Simulation summary

scandium gallium aluminum nitride (ScGaAlN3) (P3m1, no. 156), +5.4% shear deformation between [1-100] and [11-20]; GW (G₀W₀@PBE); theoretical smallest direct gap 2.948 eV
lutetium yttrium gallium oxide (LuYGa2O6) (Imm2, no. 44), fixed LuYAl2O6 cell; B3LYP+D3(BJ)-ATM; theoretical smallest direct gap 6.570 eV
MgZn5O6 (P-3m1), -3% uniaxial strain along [11-20]; PBEsol0; theoretical smallest direct gap 3.418 eV
antifluorite Mg2Sn (Fm-3m, no. 225); r2SCAN meta-GGA; theoretical smallest direct gap 2.039 eV; vs observed: smallest direct gap = 1.2 eV
CaPb3Se2S2 (P4/mmm); LAK; theoretical smallest direct gap 0.819 eV
cubic perovskite CsPbI3, pressurized to 1 GPa; B3LYP; theoretical smallest direct gap 2.201 eV
ordered W0.5Mo0.5S0.75Se1.25 (P3m1, no. 156), pressurized to 4 GPa; HSE06@PBE; theoretical smallest direct gap 1.993 eV
Cd2SeTe (R3m); HSE06@PBE; theoretical smallest direct gap 0.788 eV
CdHgSe2 (Pmn21); TASK; theoretical smallest direct gap 0.869 eV
potassium lutetium sulfide (KLuS2) (R-3m, no. 166); PBE0@PBE; theoretical smallest direct gap 5.071 eV
CaY2SnS6 (P-6m2); HSE06 hybrid DFT; theoretical smallest direct gap 0.589 eV
cuprite (Cu2O); DFT-LDA; theoretical smallest direct gap 0.551 eV; vs observed: band gap = 2.0 eV (0 K)